{"compound": "C16H12N2O8Zn", "space_group": "Fdd2", "method": "r2SCAN+rVV10", "heat of formation [eV/atom]": -0.45}
{"compound": "Mg7Al", "space_group": "I4/mmm", "method": "DFT-r2SCAN", "density of electronic states at εF [per eV per atom]": 0.36}
{"compound": "Mg2Au8Sn", "space_group": "Immm", "method": "DFT-r2SCAN", "reflectance at 450 nm [%]": 67, "reflectance at 550 nm [%]": 74, "reflectance at 633 nm [%]": 73, "reflectance at 650 nm [%]": 73}
{"compound": "barium germanate", "space_group": "P-1", "method": "DFT-r2SCAN", "conduction-band effective mass [m0]": 0.46}
{"compound": "Mg5Rh2Zn5", "space_group": "C2/m", "method": "DFT-r2SCAN", "occupation n_4d per Rh atom": 8.9, "occupied Rh 4d band center relative to the Fermi level [eV]": -2.30, "occupation n_3d per Zn atom": 10, "occupied Zn 3d band center relative to the Fermi level [eV]": -7.39}
{"compound": "SrLa2Y", "space_group": "R-3m", "method": "DFT-r2SCAN", "occupation n_5d per La atom": 2.5, "occupied La 5d band center relative to the Fermi level [eV]": -0.82, "occupation n_4f per La atom": 0.1, "occupied La 4f band center relative to the Fermi level [eV]": -0.58, "occupation n_4d per Y atom": 1.8, "occupied Y 4d band center relative to the Fermi level [eV]": -0.81}
{"compound": "MgIrGa", "space_group": "I212121", "method": "DFT-r2SCAN", "Re(ε) at 633 nm": -4.6, "imaginary dielectric function ε2(633 nm)": 12}
{"compound": "ZrMn6Sn6", "space_group": "P6/mmm", "method": "DFT-r2SCAN", "magnetic moment [Bohr magnetons per atom]": 0.00}
{"compound": "CaCo2ZnGe2", "space_group": "P-3m1", "method": "DFT-r2SCAN", "mean Bader atomic volume of calcium [Å^3]": 14.0, "mean Bader atomic volume of cobalt [Å^3]": 14.2, "mean Bader atomic volume of zinc [Å^3]": 11.4, "mean Bader atomic volume of germanium [Å^3]": 21.4}
{"compound": "Sr2Pd4AgSb3", "space_group": "P-4m2", "system": "121Sb Mössbauer spectrum", "method": "DFT-r2SCAN", "⟨δ⟩ relative to InSb [mm/s]": 1.29}
{"compound": "PbRhH2F8", "space_group": "C2/m", "method": "r2SCAN+rVV10", "magnetic moment [Bohr magnetons per atom]": 0.00}
{"compound": "Sc2MnSi2", "space_group": "C2/m", "method": "DFT-r2SCAN", "occupation n_3d per Sc atom": 1.9, "occupied Sc 3d band center relative to the Fermi level [eV]": -1.99, "occupation n_3d per Mn atom": 5.8, "occupied Mn 3d band center relative to the Fermi level [eV]": -2.77, "occupation n_3p per Si atom": 3.3, "occupied Si 3p band center relative to the Fermi level [eV]": -3.20}